Task: estimate the HSE06 on r2SCAN geometries result for an O atom (bonded to 3 Ga; 3.59 Å from the defect) at an O vacancy (charge +2; the missing O was bonded to 3 Ga; nearest metals Ga at 1.8 Å, Ga at 2.2 Å, Ga at 2.4 Å, Ga at 2.4 Å and Ga at 3.2 Å) in amorphous form of Ga2O3 (remark: such values missed their lab check; a learned potential made the glass; includes a lasting rearrangement of the glass).
Answer: ¹⁷O quadrupole coupling constant (C_Q) 6.27 MHz

Task: estimate the r²SCAN result for an O atom (bonded to 3 In; 3.35 Å from the defect) at an O vacancy holding one H (charge -1; as H on metal; the missing O was bonded to 3 In and 1 Ga; nearest metals Ga at 1.6 Å, In at 2.3 Å, In at 2.6 Å, In at 3.0 Å and In at 3.6 Å) in amorphous oxide of In and Ga in the atomic ratio 3:1 (remark: such values missed their lab check; a learned potential made the glass; it may ionize in a larger cell; metals trap two of the electrons, and in HSE06 such forms are almost never as stable as charge +1).
Answer: ¹⁷O quadrupole coupling constant (C_Q) 3.92 MHz and EFG asymmetry parameter η 0.77

Task: estimate the r2SCAN with semicore states result for an O atom (bonded to 1 In, 1 Ga and 3 Zn at 1.95 to 2.64 Å) in amorphous form of InGaZnO4 (defect-free, melt-quenched sample 6) (remark: such values missed their lab check; a learned potential made the glass).
Answer: ¹⁷O quadrupole coupling constant (C_Q) -2.76 MHz

Q: What does LAK on r2SCAN geometries give for an O atom (bonded to 3 In and 1 Ga; 2.81 Å from the defect) at an O vacancy (charge 0; the missing O was bonded to 3 In and 1 Ga; nearest metals In at 2.1 Å, In at 2.1 Å, Ga at 2.2 Å, In at 2.4 Å and In at 2.6 Å) in amorphous In-Ga-Zn oxide (In:Ga:Zn = 3:1:1) (remark: such values missed their lab check; a learned potential made the glass; it may ionize in a larger cell; the sign means little, as η is near 1)?
A: The ¹⁷O quadrupole coupling constant (C_Q) is -3.19 MHz.

Q: What does HSE06 on r2SCAN geometries give for an O atom (bonded to 1 In and 3 Zn at 1.91 to 2.25 Å) in amorphous In-Zn oxide (In:Zn = 1:1) (defect-free, quenched sample 2) (remark: such values missed their lab check; a learned potential made the glass; the sign means little, as η is near 1)?
A: The ¹⁷O quadrupole coupling constant (C_Q) is -1.23 MHz.

Q: What does LAK on r2SCAN geometries give for an O atom (bonded to 1 In and 2 Ga at 1.80 to 2.60 Å) in amorphous phase of In-Ga-Zn-O with 2:1:1 cation stoichiometry (defect-free, melt-quenched sample 2) (remark: such values missed their lab check; a learned potential made the glass)?
A: The ¹⁷O quadrupole coupling constant (C_Q) is -5.04 MHz.

Task: estimate the r²SCAN result for an O atom (bonded to 1 In and 3 Zn; 3.74 Å from the defect) at interstitial H (charge +1; as a hydroxyl; nearest metals Zn at 2.3 Å, In at 2.6 Å, In at 2.7 Å, In at 2.8 Å and In at 2.9 Å) in amorphous phase of In-Ga-Zn-O with 5:1:3 cation stoichiometry (remark: such values missed their lab check; a learned potential made the glass; the sign means little, as η is near 1).
Answer: ¹⁷O quadrupole coupling constant (C_Q) -2.09 MHz and EFG asymmetry parameter η 0.97

Task: estimate the r2SCAN with semicore states result for an O atom (bonded to 3 Ga at 1.85 to 1.95 Å) in amorphous phase of In-Ga-Zn-O with 2:3:1 cation stoichiometry (defect-free, melt-quenched sample 1) (remark: such values missed their lab check; a learned potential made the glass).
Answer: ¹⁷O quadrupole coupling constant (C_Q) 5.81 MHz

Q: What does LAK on r2SCAN geometries give for an O atom (bonded to 2 In, 1 Ga and 1 Zn at 1.90 to 2.17 Å) in amorphous phase of In-Ga-Zn-O with 4:2:3 cation stoichiometry (defect-free, melt-quenched sample 1) (remark: such values missed their lab check; a learned potential made the glass)?
A: The ¹⁷O quadrupole coupling constant (C_Q) is 1.62 MHz.

Q: What does HSE06 on r2SCAN geometries give for an O atom (bonded to 2 In and 2 Zn at 1.95 to 2.15 Å) in amorphous oxide of In and Zn in the atomic ratio 1:3 (defect-free, melt-quenched sample 3) (remark: such values missed their lab check; a learned potential made the glass; the sign means little, as η is near 1)?
A: The ¹⁷O quadrupole coupling constant (C_Q) is 2.92 MHz.

Task: estimate the r²SCAN result for an O atom (bonded to 1 In, 2 Ga and 1 Zn at 1.85 to 2.49 Å) in amorphous phase of In-Ga-Zn-O with 1:2:1 cation stoichiometry (defect-free, melt-quenched sample 3) (remark: such values missed their lab check; a learned potential made the glass).
Answer: ¹⁷O quadrupole coupling constant (C_Q) 2.22 MHz and EFG asymmetry parameter η 0.69

Task: estimate the HSE06 on r2SCAN geometries result for an O atom (bonded to 2 In and 2 Zn at 1.98 to 2.27 Å) in amorphous phase of In-Ga-Zn-O with 2:2:1 cation stoichiometry (defect-free, melt-quenched sample 4) (remark: such values missed their lab check; a learned potential made the glass).
Answer: ¹⁷O quadrupole coupling constant (C_Q) 3.64 MHz

Task: estimate the LAK on r2SCAN geometries result for an O atom (bonded to 3 In and 1 Ga; 3.12 Å from the defect) at interstitial H (charge -1; as a hydroxyl; nearest metals Ga at 2.5 Å, In at 2.6 Å, In at 2.7 Å, Ga at 2.8 Å and In at 3.1 Å) in amorphous phase of In-Ga-Zn-O with 4:1:1 cation stoichiometry (remark: such values missed their lab check; a learned potential made the glass; metals trap two of the electrons, and in HSE06 such forms are almost never as stable as charge +1; includes a lasting rearrangement of the glass).
Answer: ¹⁷O quadrupole coupling constant (C_Q) -1.40 MHz

Task: estimate the r2SCAN with semicore states result for an O atom (bonded to 2 In and 1 Ga at 1.79 to 2.17 Å) in amorphous In-Ga-Zn oxide (In:Ga:Zn = 10:1:1) (defect-free, quenched sample 2) (remark: such values missed their lab check; a learned potential made the glass).
Answer: ¹⁷O quadrupole coupling constant (C_Q) 5.47 MHz

Q: What does LAK on r2SCAN geometries give for an O atom (bonded to 2 Ga and 1 Zn; 2.93 Å from the defect) at interstitial H (charge -1; as H on metal; nearest metals Zn at 1.7 Å, Zn at 1.8 Å, Zn at 1.9 Å, Ga at 3.1 Å and Ga at 3.5 Å) in amorphous oxide of Ga and Zn in the atomic ratio 2:1 (remark: such values missed their lab check; a learned potential made the glass; usually not the lowest form at this charge; includes a lasting rearrangement of the glass)?
A: The ¹⁷O quadrupole coupling constant (C_Q) is 5.10 MHz.

Q: What does LAK on r2SCAN geometries give for an O atom (bonded to 1 In and 3 Zn; 3.08 Å from the defect) at an O vacancy holding two H (charge +2; as one H on metal and a hydroxyl; the missing O was bonded to 2 Ga and 1 Zn; nearest metals Ga at 1.7 Å, Zn at 1.9 Å, Ga at 2.5 Å, Ga at 3.1 Å and In at 3.5 Å) in amorphous phase of In-Ga-Zn-O with 1:3:2 cation stoichiometry (remark: such values missed their lab check; a learned potential made the glass)?
A: The ¹⁷O quadrupole coupling constant (C_Q) is 1.77 MHz.